{"formula": "KY2AgO4", "sg": "C2/m", "xc": "DFT (PBEsol)", "shortest Ag nearest-neighbour distance [Å]": 2.657, "maximum first-shell bond length around silver [Å]": 2.657}
{"formula": "Ag2CuSn", "sg": "P21/m", "xc": "DFT (PBEsol)", "shortest Ag nearest-neighbour distance [Å]": 2.710, "maximum first-shell bond length around silver [Å]": 3.196}
{"formula": "Ag3Cu3Sn2", "sg": "Pm", "xc": "DFT (PBE)", "shortest Ag nearest-neighbour distance [Å]": 2.740, "maximum first-shell bond length around silver [Å]": 3.116}
{"formula": "Ag2As2S3Te3", "sg": "Cm", "xc": "DFT (PBE)", "shortest Ag nearest-neighbour distance [Å]": 2.578, "maximum first-shell bond length around silver [Å]": 3.055}
{"formula": "AlAg", "sg": "Pm, #6", "xc": "DFT (r2SCAN)", "shortest Ag nearest-neighbour distance [Å]": 2.719, "maximum first-shell bond length around silver [Å]": 2.945}
{"formula": "Sn4AgAu2Co", "sg": "P2/m, #10", "xc": "DFT (PBEsol)", "shortest Ag nearest-neighbour distance [Å]": 2.706, "maximum first-shell bond length around silver [Å]": 2.825}
{"formula": "Sn2CuAg5", "sg": "Pm, #6", "xc": "DFT (PBE)", "shortest Ag nearest-neighbour distance [Å]": 2.870, "maximum first-shell bond length around silver [Å]": 3.091}
{"formula": "PbAg4SrO4", "sg": "C2, #5", "xc": "DFT (PBE)", "shortest Ag nearest-neighbour distance [Å]": 2.079, "maximum first-shell bond length around silver [Å]": 2.105}
{"formula": "Mo2AlAgO8", "sg": "P2, #3", "xc": "DFT (PBE)", "shortest Ag nearest-neighbour distance [Å]": 2.224, "maximum first-shell bond length around silver [Å]": 2.397}
{"formula": "Ir2Ag3LiO6", "sg": "C2/m, #12", "xc": "DFT (PBE)", "shortest Ag nearest-neighbour distance [Å]": 2.129, "maximum first-shell bond length around silver [Å]": 2.129}
{"formula": "Al3AgCo2", "sg": "Cm, #8", "xc": "DFT (PBE)", "shortest Ag nearest-neighbour distance [Å]": 2.526, "maximum first-shell bond length around silver [Å]": 3.061}
{"formula": "SnPdAg2", "sg": "Pm, #6", "xc": "DFT (PBE)", "shortest Ag nearest-neighbour distance [Å]": 2.878, "maximum first-shell bond length around silver [Å]": 3.132}
{"formula": "Sn2Ni3Ag2", "sg": "Cm, #8", "xc": "DFT (PBEsol)", "shortest Ag nearest-neighbour distance [Å]": 2.582, "maximum first-shell bond length around silver [Å]": 3.147}